First-principles data

CdHgZn<sub>2</sub>S<sub>4</sub> (P-42m, #111)
functional: SOGGA
average electron effective mass: 0.11 m_e

MgCd<sub>5</sub>Te<sub>6</sub> (R3, #146)
functional: DFT-HSE06
calculated direct gap E<sub>g</sub>,dir: 1.821 eV

Sc3Se2S (Cmcm)
functional: r²SCAN+rVV10
remark: doubtful: it includes the strain energy of another functional's geometry
enthalpy of mixing ΔH<sub>mix</sub> from the P63/mmc end members ScS and ScSe: 9.099 meV atom⁻¹

double perovskite Sr2AlTaO6 (Fm-3m), +1% biaxial strain in the (110) plane
functional: DFT-r2SCAN
remark: without LO-TO splitting
highest-frequency Γ mode without LO–TO splitting: 852 cm⁻¹